Compound	Space group	Case	Method	Remark	Result
fct CoPt	-	manganese replacing platinum, doped with 25% manganese	HISS	-	density of states within about 0.4 eV of the Fermi level 0.353 states/eV per atom; spin polarisation near the Fermi level -45.00 %; net spin moment of the cell 13.59 μB; largest spin moment on one atom 4.267 μB
ScPtAu	I4mm	-	DFT-HSE06	doubtful: differences from other cells or methods may come from unequal k-meshes, smearings or other settings	density of states within about 0.4 eV of the Fermi level 0.394 states/eV per atom
ordered Ga0.4Al0.6	R-3m	-	DFT-PBEsol	-	density of states within about 0.4 eV of the Fermi level 0.377 states/eV per atom
IrSn	P-3m1	tantalum replacing tin, 1 of 18 replaced	DFT-r2SCAN	-	density of states within about 0.4 eV of the Fermi level 0.381 states/eV per atom
CaZn11	I4_1/amd	magnesium replacing zinc (site 1 of 3), 1 of 22 replaced	DFT (LDA)	-	density of states within about 0.4 eV of the Fermi level 0.204 states/eV per atom
ZrAu2Al	Fm-3m	-	r2SCAN+rVV10	-	density of states within about 0.4 eV of the Fermi level 0.312 states/eV per atom
YRu2CP	C2/c	lanthanum replacing yttrium, 1 of 6 replaced	HSE12s	-	density of states within about 0.4 eV of the Fermi level 0.275 states/eV per atom
LaZn2In	Pmma	-	BLYP	-	density of states within about 0.4 eV of the Fermi level 0.514 states/eV per atom
Sn2AsTe	P-3m1	neutral Sn vacancy (next to 6 As), 36-atom cell	DFT-r2SCAN	-	density of states within about 0.4 eV of the Fermi level 0.421 states/eV per atom
ZrCu5	P6/mmm	tantalum replacing zirconium, 1 of 6 replaced	optB88-vdW	-	density of states within about 0.4 eV of the Fermi level 0.698 states/eV per atom
Sc6In2O	Fm-3m	cadmium replacing indium, 1 of 8 replaced	r2SCAN+SOC	-	density of states within about 0.4 eV of the Fermi level 1.008 states/eV per atom
ScCo2ZnGe2	P-3m1	gallium replacing zinc, 1 of 6 replaced	N12	-	density of states within about 0.4 eV of the Fermi level 0.675 states/eV per atom
SrNi4Cu8	I4/mmm	-	DFT-r2SCAN	-	density of states within about 0.4 eV of the Fermi level 0.602 states/eV per atom
ScRu3Sn2	P-3m1	-	vdW-DF-cx	doubtful	density of states within about 0.4 eV of the Fermi level 0.550 states/eV per atom
TaFePt14	P4/mmm	-	DFT-r2SCAN	-	density of states within about 0.4 eV of the Fermi level 0.928 states/eV per atom; spin polarisation near the Fermi level -2.58 %; largest spin moment on one atom 3.601 μB
MoRhP	Pnma	neutral P-on-Rh antisite, 24-atom cell	DFT-r2SCAN	-	density of states within about 0.4 eV of the Fermi level 0.541 states/eV per atom